Simulation summary

crystal & system & theory & remark & adsorption energy before reaction (negative if bound) [eV] & reaction energy (from the separated reactants to the separated products) [eV] & reaction energy (from the separated reactants to the adsorbed products, before desorption) [eV] & desorption energy of the gaseous product [eV] \\
\hline
α-cristobalite SiO$_2$(101) with a surface NH$_2$ density of 4.9 nm⁻² & reaction N-H* + GaMe3 → N-GaMe2* + CH4 (first ligand exchange), simulation box cross-sectional area: 1.63 nm2 & HSE06-D3(BJ)//r²SCAN+rVV10 with a CCSD(T) cluster correction & not checked against measurements; the surface is metastable, as it has a lower form & -1.20 & -1.19 & -1.42 & 0.22 \\